Calculated properties

According to DFT (r2SCAN), 211 MAX phase Ta₂AlC (remark: −1.51 eV on another face) has a DFT-r2SCAN OH adsorption energy of -2.073 eV.

According to DFT (r2SCAN), the (001) facet of Ti₂Cu (space group I4/mmm) has a DFT-r2SCAN OH adsorption energy of -2.37 eV.

At the DFT (r2SCAN) level, the (101̄) facet of MoMnAs₂ (space group P2₁/m) (slab: large) shows a DFT-r2SCAN OH adsorption energy of -1.366 eV.

At the DFT (r2SCAN) level, Ti8N5 (space group P-4m2) shows a DFT-r2SCAN OH adsorption energy of -2.18 eV and a r²SCAN adsorption energy difference ΔE_Cl − ΔE_OH of -0.52 eV.

According to DFT (r2SCAN), the (101̄0) facet of SrAg₂In₃ (space group P6/mmm) (slab: large) has a DFT-r2SCAN OH adsorption energy of -1.55 eV.

At the DFT (r2SCAN) level, the (0001) surface of NiNb4S8 (space group P63/mmc) shows a DFT-r2SCAN OH adsorption energy of -0.271 eV.

At the DFT (r2SCAN) level, the (101̄0) facet of Ca₂RhZn₆ (space group P3̄m1) (slab: large) shows a DFT-r2SCAN OH adsorption energy of -1.39 eV.

At the DFT (r2SCAN) level, the (100) surface of BaCu4O4 (space group P4/nbm) shows a DFT-r2SCAN OH adsorption energy of 0.39 eV, a DFT-r2SCAN OOH adsorption energy of 3.56 eV and an E_ads(OH) − E_ads(OOH) (r2SCAN) of -3.168 eV.

According to DFT (r2SCAN), the (001) facet of Pd₅InSe₂ (space group I4/mmm) has a DFT-r2SCAN OH adsorption energy of 1.68 eV, a DFT-r2SCAN OOH adsorption energy of 4.96 eV and an E_ads(OH) − E_ads(OOH) (r2SCAN) of -3.271 eV.

According to DFT (r2SCAN), the (001) facet of Ba₄Ca₃ (space group I4/mmm) has a DFT-r2SCAN OH adsorption energy of -2.28 eV.

At the DFT (r2SCAN) level, the (101̄0) facet of D019 Fe₃Sn (slab: large) shows a DFT-r2SCAN OH adsorption energy of -0.55 eV.

According to DFT (r2SCAN), the (100) surface of GdTiO3 (space group Pnma) has a DFT-r2SCAN OH adsorption energy of -2.55 eV.

According to DFT (r2SCAN), the (10-17) surface of Ti4N3 (space group R-3m) has a DFT-r2SCAN OH adsorption energy of -2.79 eV, a chlorine adsorption energy calculated with the r²SCAN functional of -3.10 eV and a r²SCAN adsorption energy difference ΔE_Cl − ΔE_OH of -0.312 eV.

At the DFT (r2SCAN) level, the (112) facet of SmTiPt₆ (space group P4/mmm) (slab: large) shows a DFT-r2SCAN OH adsorption energy of -0.76 eV, a DFT-r2SCAN OOH adsorption energy of 2.63 eV and an E_ads(OH) − E_ads(OOH) (r2SCAN) of -3.39 eV.

At the DFT (r2SCAN) level, the (301) surface of Al8Si (space group I4/mmm) (slab: large) shows a DFT-r2SCAN OH adsorption energy of -1.09 eV.

At the DFT (r2SCAN) level, the (110) facet of RhPtBeZn (space group F4̄3m) (slab: large) shows a DFT-r2SCAN OH adsorption energy of -0.86 eV, a DFT-r2SCAN OOH adsorption energy of 2.71 eV and an E_ads(OH) − E_ads(OOH) (r2SCAN) of -3.572 eV.

At the DFT (r2SCAN) level, the (0001) facet of Zr₂Al₃C₄ (space group P6₃/mmc) shows a DFT-r2SCAN OH adsorption energy of -1.95 eV, a chlorine adsorption energy calculated with the r²SCAN functional of -2.49 eV and a r²SCAN adsorption energy difference ΔE_Cl − ΔE_OH of -0.537 eV.

At the DFT (r2SCAN) level, the (100) facet of In₄SbTe₃ (space group I4/mmm) shows a DFT-r2SCAN OH adsorption energy of 0.46 eV.

At the DFT (r2SCAN) level, the (001) surface of MoMn3B4 (space group Pm) (slab: large) shows a DFT-r2SCAN OH adsorption energy of -1.503 eV.

According to DFT (r2SCAN), the (100) facet of Co₂TaTe₂ (space group Pnma) has a DFT-r2SCAN OH adsorption energy of 1.66 eV, a DFT-r2SCAN OOH adsorption energy of 4.97 eV and an E_ads(OH) − E_ads(OOH) (r2SCAN) of -3.306 eV.

According to DFT (r2SCAN), the (001) facet of HoTi₂Al₄ (space group I4/mmm) (slab: large) has a DFT-r2SCAN OH adsorption energy of -2.038 eV.

According to DFT (r2SCAN), the (121) facet of perovskite CaRhO₃ (slab: large) has a DFT-r2SCAN OH adsorption energy of -0.45 eV, a DFT-r2SCAN OOH adsorption energy of 2.81 eV and an E_ads(OH) − E_ads(OOH) (r2SCAN) of -3.265 eV.

At the DFT (r2SCAN) level, the (110) facet of Hf₂Pt₃ (space group I4/mmm) shows a DFT-r2SCAN OH adsorption energy of -2.35 eV.

According to DFT (r2SCAN), the (110) surface of FeCuGa (space group P4/nmm) (slab: large) has a DFT-r2SCAN OH adsorption energy of -0.55 eV, a DFT-r2SCAN OOH adsorption energy of 2.91 eV and an E_ads(OH) − E_ads(OOH) (r2SCAN) of -3.453 eV.